First-principles data

[r2SCAN meta-GGA] initially bare TiN(100) slab with O in place of N at 11.2 per nm², recoil ejection of Ti from the surface, outward normal impulse on the titanium atom, bound to the surface via 5 oxygen neighbors and recessed 0.88 Å from the highest atom, 0.71 nm² simulation cell at 0 K: average Ti-O bond length to the surface before the kick = 2.15 Å, Bader charge on the kicked Ti atom before the kick = 1.43 e, mean Bader charge on the bonded O neighbors before the kick = -1.41 e